Calculated properties

| Crystal | Case | Method | Remark | Result |
|---|---|---|---|---|
| free-standing (010) slab of polar orthorhombic (Pca21) Hf0.5Zr0.5O2 with 6 cation layers | polar axis c, Hf and Zr in alternate planes, with 1 × (3 O replaced by 2 N) on each face per 27 Å² cell | r²SCAN+rVV10 | not checked against measurements | interlayer spacing between cation layers 1 and 2 (numbered from the surface with the higher vacuum level) 2.296 Å; interlayer spacing between cation layers 2 and 3 (numbered from the surface with the higher vacuum level) 2.680 Å; interlayer spacing between cation layers 3 and 4 (numbered from the surface with the higher vacuum level) 2.332 Å; interlayer spacing between cation layers 4 and 5 (numbered from the surface with the higher vacuum level) 2.689 Å; interlayer spacing between cation layers 5 and 6 (numbered from the surface with the higher vacuum level) 2.114 Å |
| free-standing (001) slab of tetragonal (P42/nmc) ZrO2 with 6 cation layers | indexed on a 3.6 × 3.6 × 5.2 Å cell, with 1 × (O added as a peroxide) on each face per 26 Å² cell | r²SCAN+rVV10 | not checked against measurements | cation-plane spacing d(1–2), numbered from the outermost plane, mean of top and bottom 2.600 Å; cation-plane spacing d(2–3), numbered from the outermost plane, mean of top and bottom 2.613 Å; cation-plane spacing d(3–4), numbered from the outermost plane, mean of top and bottom 2.608 Å |
| a free-standing (110) film of 3 cation layers cut from polar orthorhombic (Pmn21) HfO2 | indexed on a 3.4 × 5.1 × 3.8 Å cell, bare | r²SCAN+rVV10 | not checked against measurements | cation-plane spacing d(1–2), numbered from the outermost plane, mean of top and bottom 2.805 Å |